First-principles data

ScY₂LaP₄ (#10), neutral Sc self-interstitial, 32-atom cell, from the pure elements by MACE-MPA-0 (machine-learned potential) => E_f 1.6 eV